When a neutral vacancy on the zinc sublattice (V_Zn) in ZnCuPt₂ [R3̄m] (relative to the pure elements, supercell of 36 atoms) is calculated with hybrid DFT (HSE06) (remark: doubtful: it includes the strain energy of another functional's geometry), the formation energy is 1.05 eV.
When a neutral zinc antisite on the platinum site (Zn_Pt) in ZnCuPtSr [R3m] (relative to the pure elements, supercell of 32 atoms) is calculated with hybrid DFT (HSE06) (remark: doubtful: it includes the strain energy of another functional's geometry), the formation energy is 1.45 eV.
We ran DFT (r2SCAN) on a neutral Ag vacancy in Ag2Cu3 [P42/m] (30-atom cell, Ag-rich) and found that its formation energy is 0.95 eV.
We ran r²SCAN+D3(BJ) on neutral interstitial arsenic (Asᵢ) in ordered Ga₀.₆Al₀.₄As₀.₆Sb₀.₄ [Imm2] (relative to the pure elements, supercell of 30 atoms) (remark: doubtful: it includes the strain energy of another functional's geometry) and found that its formation energy is 2.76 eV.
We ran PET-OMat-S (machine-learned potential) on a neutral vacancy on the barium sublattice (V_Ba) in GaPd₂Ba [Pmmn] (relative to the pure elements, supercell of 32 atoms) and found that its formation energy is 2.66 eV.
We ran DFT (LDA) on a neutral chromium antisite on the magnesium site (Cr_Mg) (next to 1 Cr, 1 Ga and 10 Mg) in GaCrMg₁₄ [P6̄m2] (relative to the pure elements, supercell of 32 atoms) (remark: doubtful: it includes the strain energy of another functional's geometry) and found that its formation energy is 5.92 eV.
When a neutral interstitial oxygen atom (Oᵢ) in AlGa₅N₆ [Pmm2] (relative to the pure elements, supercell of 48 atoms) is calculated with MACE-MPA-0 (machine-learned potential) (remark: doubtful), the formation energy is 1.31 eV.
We ran DFT-PBEsol on a neutral vacancy on the nitrogen sublattice (V_N) (next to 3 Hf and 3 Zr) in Zr₂Hf₂N₃ [R3m] (relative to the pure elements, supercell of 28 atoms) and found that its formation energy is 3.53 eV.
When a neutral Si-on-Rh antisite (5-fold site) in SrRh6Ge3Si [P-6m2] (33-atom cell, from the pure elements) is calculated with DFT (r2SCAN), the formation energy is 1.72 eV.
We ran AM05 on a neutral vacancy on the hafnium sublattice (V_Hf) (14-fold site) in InRh₄Hf₃ [R3̄m] (relative to the pure elements, supercell of 32 atoms) (remark: doubtful: it includes the strain energy of another functional's geometry) and found that its formation energy is 2.91 eV.
When a neutral vacancy on the indium sublattice (V_In) in ordered In₀.₂₅Ga₀.₇₅Te₀.₅Se₀.₅ [R3m] (relative to the pure elements, supercell of 32 atoms) is calculated with r²SCAN+D3(BJ), the formation energy is 2.39 eV.
We ran optB88-vdW on a neutral Sn vacancy in Ti6PdSn [Pm-3] (32-atom cell, from the pure elements) (remark: doubtful: it includes the strain energy of another functional's geometry) and found that its formation energy is 3.27 eV.
When a neutral vacancy on the silicon sublattice (V_Si) (site 2 of 4) in SnSi₄C [Imm2] (relative to the pure elements, supercell of 30 atoms) is calculated with DFT (LDA) (remark: doubtful: it includes the strain energy of another functional's geometry), the formation energy is 0.43 eV.
When a neutral nickel antisite on the cobalt site (Ni_Co) in W₂NiCoP₄ [P3̄m1] (relative to the pure elements, supercell of 32 atoms) is calculated with SevenNet-l3i5 (machine-learned potential), the formation energy is 0.30 eV.
We ran PET-OMAD-S (machine-learned potential) on a neutral vacancy on the phosphorus sublattice (V_P) in ordered ZrCuSiAs₀.₅P₀.₅ [P4mm] (relative to the pure elements, supercell of 32 atoms) and found that its formation energy is 2.46 eV.
We ran DFT (LDA) on neutral interstitial oxygen (Oᵢ) in spinel Al₅LiO₈ (relative to the pure elements, supercell of 56 atoms) (remark: doubtful: it includes the strain energy of another functional's geometry) and found that its formation energy is 2.15 eV.
When a neutral vacancy on the bismuth sublattice (V_Bi) (next to 3 Au and 3 Cu) in Bi₂Sn₂Cu₃Au [P3m1] (relative to the pure elements, supercell of 32 atoms) is calculated with optB88-vdW (remark: doubtful: it includes the strain energy of another functional's geometry), the formation energy is 0.81 eV.
When a neutral Pd vacancy (site 1 of 5) in ZrPd14In [P4/mmm] (32-atom cell, from the pure elements) is calculated with DFT-PBEsol, the formation energy is 1.69 eV.
We ran hybrid DFT (HSE06) on a neutral vacancy on the sulfur sublattice (V_S) (site 2 of 2) in ordered CdS₀.₇₅Se₀.₂₅ [P4̄m2] (relative to the pure elements, supercell of 32 atoms) (remark: doubtful: it includes the strain energy of another functional's geometry) and found that its formation energy is 3.00 eV.
We ran r²SCAN+D3(BJ)-ATM+SOC on a neutral vacancy on the platinum sublattice (V_Pt) (site 3 of 3) in ordered PtS₀.₈Se₁.₂ [P3̄m1] (relative to the pure elements, supercell of 60 atoms) (remark: doubtful: it includes the strain energy of another functional's geometry) and found that its formation energy is 4.31 eV.
When a neutral nickel antisite on the platinum site (Ni_Pt) (next to 3 In, 4 La, 1 Ni and 3 Pt) in In₂NiPt₃La₂ [P3m1] (relative to the pure elements, supercell of 32 atoms) is calculated with DFT (r2SCAN), the formation energy is 1.37 eV.
We ran optB86b-vdW on a neutral Hf vacancy (6-fold site) in Hf2Pd [Fd-3m] (24-atom cell, Pd-rich) (remark: doubtful: it includes the strain energy of another functional's geometry) and found that its formation energy is 1.97 eV.
When neutral interstitial magnesium (Mgᵢ) in ordered Mg₀.₂Hg₀.₈Te [Cm] (relative to the pure elements, supercell of 30 atoms) is calculated with r²SCAN+SOC (remark: doubtful: it includes the strain energy of another functional's geometry), the formation energy is 0.61 eV.
We ran hybrid DFT (HSE06) on a neutral gallium antisite on the rhodium site (Ga_Rh) in Ga₃Rh₂RuSc₃ [P6̄2m] (relative to the pure elements, supercell of 27 atoms) (remark: doubtful: it includes the strain energy of another functional's geometry) and found that its formation energy is 0.77 eV.